Computed values

amorphous In-Ga-Zn oxide (In:Ga:Zn = 2:3:1), O atom (bonded to 3 In and 1 Zn; 2.58 Å from the defect) at an O vacancy (charge +2; the missing O was bonded to 2 In, 1 Ga and 1 Zn; nearest metals In at 2.3 Å, In at 2.6 Å, Zn at 2.7 Å, Ga at 2.7 Å and In at 3.4 Å) / HSE06 on r²SCAN geometries (remark: such values missed their lab check; a learned potential made the glass) / ¹⁷O quadrupole coupling constant (C_Q): -1.90 MHz
atomic F adsorbed on ferromagnetic Ni(111), F coverage 10.5 atoms/nm² (5 per cell), most weakly bound adatom at its most stable site, the rest staying adsorbed / rev-vdW-DF2 / frozen-host frequency of the lowest-lying of the three vibrational modes of the fluorine atom: 227 1/cm / vibrational wavenumber of F in the frozen host (intermediate mode of three): 261 1/cm / F vibrational frequency (highest of three modes, frozen lattice): 361 1/cm
hydroxylated bixbyite In2O3(111), with 3.4 bridging OH per nm², reaction O-H* + O-InCl2* → (O)2InCl* + HCl (later ligand exchange; following O-H* + InCl3 → O-InCl2* + HCl; the grafted In is bonded to one O and one OH of the surface), 1.78 nm² cell / transition-state theory on RPBE//r²SCAN+rVV10 (remark: r2SCAN+rVV10 missed its lab check on barriers) / decadic logarithm of the kinetic constant for passing over the barrier, k in s⁻¹, at 100 °C: -16.7 / decadic logarithm of the kinetic constant for passing over the barrier, k in s⁻¹, at 200 °C: -10.3 / decadic logarithm of the kinetic constant for passing over the barrier, k in s⁻¹, at 300 °C: -6.2 / decadic logarithm of the kinetic constant for passing over the barrier, k in s⁻¹, at 400 °C: -3.3
t-Hf0.5Zr0.5O2 (space group P42/nmc) co-doped with 6.25% La and 6.25% Y on cation sites plus 3.12% compensating V_O per O site, fully relaxed, single Hf14Zr14La2Y2O62 SQS / r2SCAN (remark: the same calculation in r2SCAN+rVV10 missed its lab check; the tetragonal cell is distorted, and is tetragonal only on average) / ε_r^S (static, mean): 40.3 / smallest principal component of the clamped static dielectric tensor: 25.4 / intermediate principal static dielectric constant at constant strain: 42.6 / maximum principal value of the clamped static dielectric tensor (constant strain): 52.9
W (space group Im-3m, cubic), ordered alloy with S substituting for 1 of 16 W atoms, neutral W15S supercell, space group P4mm / RPBE / mean a-axis lattice parameter in terms of the host cell: 3.194 Å / average lattice parameter b of the host cell: 3.192 Å / mean cell parameter c, normalised to the host cell: 3.192 Å
aluminum nitride (AlN), defect pair of N-site O and Al-site Zr, charge +1, spin 1/2, about Cs symmetry, nucleus: Al with 4 N at 1.86 to 1.93 Å, 2.95 Å from the atom with the most spin, mean of 2 alike / HSE06 (remark: the isotropic part lacks core polarization) / isotropic component of the aluminum-27 hyperfine interaction: 6.12 MHz / ²⁷Al anisotropic hyperfine constant b (A∥ = a + 2b): -0.45 MHz
H-passivated Si(100)-2×1 surface made up of H–Si–Si–H dimers, band of the C-C stretch of CH bonded to two C (mixed with the bend of CH bonded to two C; 2 modes per cell) at the reacting site after the step Si-H* + Ir(acac)3 → Si-Ir(acac)2* + Hacac, 1.2 nm² surface cell / PBEsol (remark: the product may have lower forms) / intensity-weighted band centre (harmonic): 1520 1/cm
hafnon (HfSiO4), Hf-site La, charge 0, spin 1/2, about C1 symmetry, nucleus: La with 8 O at 2.30 to 2.48 Å, part of the defect, 4.85 Å from the atom with the most spin / HSE06 (remark: the defect's images may have set the spin's place) / Voronoi atomic spin population ρ: 0.004 electrons / N_p↑ − N_p↓ in the atom's PAW sphere: 0.003 electrons
one Zr atom filling a single Co vacancy 3.0 Å beneath the Co/Si-terminated (100) facet of CoSi / RPBE on rescaled rev-vdW-DF2 geometries (remark: the same calculation in rev-vdW-DF2 missed its lab check on pure metals; the clean slab may be magnetic) / formation energy of substitutional Zr on the Co site, referenced to solid Zr and ferromagnetic solid Co: 1.68 eV
Si2H6* dissociation to SiH3SiH2* + H* on the Ru/Si termination of CsCl-type RuSi(110), O-precovered at 13.4 nm⁻², supercell area of 0.97 nm² / harmonic transition-state theory on r²SCAN+rVV10//rev-vdW-DF2 (remark: the same calculation in rev-vdW-DF2 missed its lab check on clean surfaces' barriers; the surface itself rearranges; it may split as it lands; the layer has a lower arrangement that the search missed; the saddle has no imaginary mode on a rigid slab; may include a further rebuilding of the surface; DFT didn't follow the whole path) / log10 of the forward rate constant in s⁻¹ at 200 °C: 10.0 / log10 of the forward rate constant in s⁻¹ at 300 °C: 10.1 / log10 of the forward rate constant in s⁻¹ at 400 °C: 10.2
cyclo[C(CH3)(O)CHCCHCH](ads) + O(ads) → cyclo[C(CH3)(O)CHCCCH](ads) + OH(ads) on Rh(100) / RPBE//rev-vdW-DF2 / activation barrier from reactants adsorbed at infinite separation: 1.20 eV
niobium nitride (Nb2N) (space group P-31m, trigonal), vacancy-assisted Rh migration, replacing niobium, with a niobium-site vacancy as its partner / r2SCAN (remark: not checked against measurements) / E_b(solute–vacancy), with E_b > 0 for attraction: 0.49 eV
P_Al substitutional defect at the RuAl(110)/Ti(0001) coincidence-lattice interface, one solute atom per 1.26 nm², with Ti strained -2.2% and -4.2% to fit a 10:18 surface-cell match at 5.3° rotation / r2SCAN (remark: not checked against measurements; an idealized interface, with no sites tried inside the Ti; the conductor would break within itself first) / surface segregation energy of a substitutional solute from bulk RuAl onto the RuAl fracture surface (< 0 when bound): -0.70 eV
a-In–Ga–Zn–O with cation ratio In:Ga:Zn = 1:1:2, O atom (bonded to 2 Ga and 1 Zn; 3.41 Å from the defect) at an O vacancy (charge +2; the missing O was bonded to 1 Ga and 2 Zn; nearest metals Zn at 2.4 Å, Zn at 2.5 Å, Ga at 3.0 Å, Zn at 3.1 Å and Ga at 3.3 Å) / r2SCAN (remark: such values missed their lab check; a learned potential made the glass) / ¹⁷O quadrupole coupling constant (C_Q): 5.15 MHz / η_Q: 0.43
Cl-for-H exchanged 4H-SiC(0001) (12.2 per nm²) starting from one H on every top Si, 0.98 nm² supercell / r²SCAN+rVV10 (remark: a rebuilt layer, which a real surface needn't reach; from a provisional projection; on the hexagonally stacked one of this polytype's two terraces) / mean Cl-Si ICOHP for added Cl bonded to 1 Si: -8.02 eV / average Cl–Si ICOBI of added Cl atoms coordinated to 1 Si: 0.93
reaction Al(N(CH3)2)(iPr-amd)* → Al(iPr-amd)* + N(CH3)2* on Al-terminated NiAl(100), iPr-amd: N,N'-diisopropylacetamidinate / rev-vdW-DF2 (remark: this method puts whole depositions too far uphill) / ΔE of reaction with adsorbates at infinite separation: -0.34 eV
In-Ga-O in the amorphous phase (In:Ga at. ratio 3:1), Ga atom (bonded to 5 O at 1.86 to 2.00 Å), melt-quench model no. 6, without defects / r2SCAN (remark: such values missed their lab check; a learned potential made the glass; the sign means little, as η is near 1) / ⁷¹Ga C_Q: 21.2 MHz / η_Q: 0.99
bond scission in (CH3)2NNH2* to give N(CH3)2* and NH2* on Mo(110) with a pre-existing NH adlayer of density 10.7 nm⁻², supercell area of 1.12 nm² / harmonic transition-state theory on r²SCAN+rVV10//rev-vdW-DF2 (remark: the same calculation in rev-vdW-DF2 missed its lab check on clean surfaces' barriers; may be too fast, as any rise to the separated fragments isn't counted; further bonds break past the saddle) / log10 of the forward rate constant in s⁻¹ at 200 °C: 5.3 / log10 of the forward rate constant in s⁻¹ at 300 °C: 6.5 / log10 of the forward rate constant in s⁻¹ at 400 °C: 7.4
otherwise clean Ge(001)-2×1, reaction PHC(CH3)3* → PC(CH3)3* + H* (decomposition of an adsorbed fragment; the group's H moves to a surface Ge atom that is three or more bonds from its site, and its P atom bonds to a surface Ge atom that is two bonds from its site) at the two atoms of one dimer (Ge-PHC(CH3)3 and Ge-H), 2.56 nm² cell / HSE06-D3(BJ)//r²SCAN+rVV10 (remark: r2SCAN+rVV10 missed its lab check on barriers) / activation energy: 1.50 eV / reverse barrier: 1.16 eV
Ga vacancy near the interface of Si3N4 on polar Al0.25Ga0.75N, 3.2 Å deep in Al0.25Ga0.75N, measured from interface 1 (metal-polar (0001) face of Al0.25Ga0.75N against Si3N4), 4 N neighbours / HSE06 (remark: one site in one model; a metastable level; the defect moves or rebonds away from this site; includes a wider rearrangement of the stack; this method missed its lab check; includes rebonding) / vertical transition level relative to the valence band maximum of Al0.25Ga0.75N, q = +3 → +2: 2.23 eV / energy gained by relaxing the defect in charge state +2 from the geometry of charge state +3: 1.09 eV / vertical transition level relative to the valence band maximum of Al0.25Ga0.75N, q = +2 → +3: 0.24 eV / energy gained by relaxing the defect in charge state +3 from the geometry of charge state +2: 0.90 eV / 1D configuration coordinate offset ΔQ, charge states +3/+2: 4.4 amu^½ Å
La,H-codoped polar orthorhombic HfO2 (Pca2₁) with La on 6.25% of cation sites and H on 3.12% of anion sites, stress-free, one Hf30La2O62H2 SQS, monodomain, 1 = long axis, 3 = polarization direction with fluorite as the nonpolar reference / PBEsol (remark: not checked against measurements) / stiffness tensor element c11: 357 GPa / stiffness tensor element c22: 370 GPa / stiffness tensor element c33: 363 GPa / stiffness tensor element c23: 127 GPa / stiffness tensor element c13: 111 GPa / stiffness tensor element c12: 143 GPa
hydroxylated hexagonal La2O3(0001), with 10.0 OH per nm², Si atom (in Cl3Si; bonded to 3 Cl, and to O of the surface) of reacted SiCl4 (split into Cl3Si (on O) and Cl (on La)), coverage 0.83 per nm² / r²SCAN+rVV10 (remark: one of several forms of this termination; the surface is metastable, as it has a lower form; other products may be lower) / d_min(Si–Cl): 2.04 Å / largest bond length d(Si–Cl): 2.09 Å / adsorbate–surface Si–O bond length: 1.57 Å / height along the surface normal, measured from the adsorbate-free slab's topmost heavy atom: 1.7 Å
(21-31) twin boundary in hcp ruthenium containing fluorine impurities, solute concentration per unit boundary area: 1.07 nm⁻² / RPBE (remark: the same calculation in r2SCAN missed its lab check) / solute segregation energy from its most stable site in bulk Ru to the most favourable segregation site (negative for exothermic segregation): -2.03 eV
wurtzite GaN (space group P63mc), Cd on Ga's site next to Si on Ga's site, charge +1, spin 1/2, about C1 symmetry, nucleus: N with 3 Ga at 1.90 to 1.93 Å and 1 Cd at 2.13 Å, 3.53 Å from the atom with the most spin / r²SCAN on HSE06 geometries / ¹⁴N NQCC: 0.62 MHz / Voronoi atomic spin population ρ: 0.073 electrons